When the surface reaction Si2H6(ads) → 2 SiH3(ads) on Si-terminated NbSi2(10-12) with 7.8 CH3O per nm² coadsorbed (1.53 nm² of surface per periodic cell) is calculated with harmonic transition-state theory on RPBE//rev-vdW-DF2 (remark: the surface itself rearranges; an adsorbed state may be short-lived; it may split as it lands; the barrier may be too low, as DFT didn't follow the whole path; the reactant is unbound in this method, so this means little), the log10 of the forward rate constant in s⁻¹ (200 °C) is -29.1, the log10 of the forward rate constant in s⁻¹ (300 °C) is -22.2 and the log10 of the forward rate constant in s⁻¹ (400 °C) is -17.3.
When an O atom (bonded to 3 Ga; 3.35 Å from the defect) at an O vacancy holding one H (charge +1; as H on metal; the missing O was bonded to 2 Ga and 1 Zn; nearest metals Ga at 1.8 Å, Ga at 2.7 Å, Zn at 3.0 Å, Zn at 3.5 Å and Ga at 3.6 Å) in amorphous Ga-Zn oxide (Ga:Zn = 1:1) is calculated with HSE06 on r²SCAN geometries (remark: such values missed their lab check; a learned potential made the glass), the quadrupole coupling C_Q of ¹⁷O is 5.98 MHz.
When the reaction SiHCl3* → SiCl3* + H* on Si-terminated PtSi(011) (axes b < a < c) precovered with 3.8 CH3 per nm² (1.58 nm² of surface per periodic cell) is calculated with rev-vdW-DF2, the Si-H distance in the transition state (breaking bond) is 1.54 Å, the magnitude of the transition state's imaginary frequency (rigid slab) is 78 cm-1, the net Bader charge on the adsorbate in the transition state is -0.26 e and the zero-point correction to the forward barrier is -0.05 eV.
When a substitutional Cd impurity at the Ti site in tetragonal STO (charge -1, spin 1/2, about C1 symmetry, nucleus: O with 1 Ti at 1.79 Å, 1 Cd at 2.15 Å and 4 Sr at 2.62 to 2.99 Å, 4.87 Å from the atom with the most spin) is calculated with HSE06 hybrid DFT (remark: this charge is never the stable one; some of the distortion may be the host's own), the net p spin on the atom (in its PAW sphere) is 0.010 electrons.